formula; symmetry; case; functional; remark; Seebeck coefficient α for a doping density of 1e+18/cm³ at 300 K [uV/K]; Seebeck coefficient α for a doping density of 1e+19/cm³ at 300 K [uV/K]; Seebeck coefficient α for a doping density of 1e+20/cm³ at 300 K [uV/K]; Seebeck coefficient α for a doping density of 1e+21/cm³ at 300 K [uV/K]
pyrite-type zinc disulfide; -; electrons as charge carriers; r²SCAN + spin-orbit coupling; -; -599; -402; -212; -74
Mg2Si; Fm-3m; electrons; r²SCAN + spin-orbit coupling; The undoped crystal's own electrons and holes change the coefficient by 10 μV/K or more up to 10¹⁹ per cm³ at 600 K and up to 10¹⁹ at 900 K, and the second set's often at heavier doping and lower temperature too. Those values hang on the gap, and on giving electrons and holes the same relaxation time. r2SCAN usually makes a gap too narrow. HSE06 gives these bands a gap of 0.55 eV; -430; -240; -94; -42